Mg$_{2}$O$_{4}$SnZn [C2/m]; DFT-PBEsol (remark: doubtful: it relaxed to a cell whose proportions differ from the given one's by over 8%); lowest optical phonon frequency at Γ (imaginary shown as negative) -89.13 cm-1; energy at which optical absorption first reaches 10 per micrometre 1.494 eV; reflectance (589 nm) 20.25 %; optical constant n at 589 nm 2.522; optical extinction coefficient at a wavelength of 589 nm 0.495; optical constant n at 193 nm 1.855
Cs$_{3}$O$_{4}$Sb [Imm2]; PET-MAD-S 1.6+D3(BJ) (machine-learned potential); lowest optical phonon frequency at Γ (imaginary shown as negative) -36.52 cm-1
PPbPt$_{5}$ [P4/mmm]; GAM; lowest optical phonon frequency at Γ (imaginary shown as negative) 61.27 cm-1
CdSiBr6 [R-3]; DFT-PBEsol; lowest optical phonon frequency at Γ (imaginary shown as negative) 47.66 cm-1
CuGaSeTe [R3m]; PET-OMat-S (machine-learned potential); lowest optical phonon frequency at Γ (imaginary shown as negative) 40.39 cm-1
AgAlS$_{4}$Ti [C2]; PET-OMAD-S (machine-learned potential); lowest optical phonon frequency at Γ (imaginary shown as negative) 31.84 cm-1
BGaN$_{2}$ [P3m1], (0001) biaxial strain, ε$_{∥}$ = +2%, ε$_{⊥}$ = 0; DFT-PBEsol; lowest optical phonon frequency at Γ (imaginary shown as negative) 257.4 cm-1; average high-frequency dielectric constant 5.513; directionally averaged long-wavelength refractive index 2.348; optical birefringence (extraordinary minus ordinary) 0.045
Fe$_{3}$RhTa$_{4}$ [P4/mmm]; DFT-PBEsol; lowest optical phonon frequency at Γ (imaginary shown as negative) 98.53 cm-1
Br$_{8}$C$_{8}$O$_{2}$Te$_{2}$ [P$\bar{1}$]; rVV10; lowest optical phonon frequency at Γ (imaginary shown as negative) 18.58 cm-1
GeHfS$_{8}$Zr$_{2}$ [C222]; MACE-MPA-0 (machine-learned potential); lowest optical phonon frequency at Γ (imaginary shown as negative) -67.13 cm-1
BiCa$_{2}$LaO$_{6}$ [R$\bar{3}$]; MACE-MPA-0+D3(BJ) (machine-learned potential); lowest optical phonon frequency at Γ (imaginary shown as negative) 120.7 cm-1
Be$_{7}$HgS$_{6}$Se$_{2}$ [P3m1]; PET-OMat-S (machine-learned potential); lowest optical phonon frequency at Γ (imaginary shown as negative) 28.58 cm-1
RhTeZn [F$\bar{4}$3m]; SOGGA; lowest optical phonon frequency at Γ (imaginary shown as negative) 146.4 cm-1
H$_{8}$Si [I$\bar{4}$m2], at a pressure of 1 GPa; PET-OMAD-S+D3(BJ) (machine-learned potential); lowest optical phonon frequency at Γ (imaginary shown as negative) 94.51 cm-1
La4Cd4SiGe3 [C2]; DFT-PBEsol; lowest optical phonon frequency at Γ (imaginary shown as negative) 27.37 cm-1
AgAlCd$_{2}$S$_{4}$ [I$\bar{4}$2m]; DFT-PBEsol; lowest optical phonon frequency at Γ (imaginary shown as negative) 41.55 cm-1
Au$_{2}$Fe$_{4}$Pd [Cmmm]; EAM (force field); lowest optical phonon frequency at Γ (imaginary shown as negative) 25.82 cm-1
CH$_{3}$N$_{3}$O$_{2}$Se [P$\bar{1}$], at a pressure of 2 GPa; PET-OMat-S+D3(BJ) (machine-learned potential); lowest optical phonon frequency at Γ (imaginary shown as negative) 60.99 cm-1
In3GaSe3S [R3m]; rev-vdW-DF2; lowest optical phonon frequency at Γ (imaginary shown as negative) 16.28 cm-1
H$_{2}$ILi [P2$_{1}$/m]; rev-vdW-DF2; lowest optical phonon frequency at Γ (imaginary shown as negative) -98.27 cm-1
GeIrMnZr [F$\bar{4}$3m]; MACE-MPA-0+D3(BJ) (machine-learned potential); lowest optical phonon frequency at Γ (imaginary shown as negative) 135.4 cm-1
NiPdSn8 [C222]; PET-OMat-S (machine-learned potential); lowest optical phonon frequency at Γ (imaginary shown as negative) 44.40 cm-1
ordered Ba$_{3}$As$_{1.5}$P$_{0.5}$ [Cm]; PET-OMAD-S (machine-learned potential); lowest optical phonon frequency at Γ (imaginary shown as negative) 23.26 cm-1
Mg2CdZnO4 [Pm], +0.8% uniaxial strain along [100]; DFT-PBEsol; lowest optical phonon frequency at Γ (imaginary shown as negative) 72.23 cm-1; average high-frequency dielectric constant 4.072; directionally averaged long-wavelength refractive index 2.018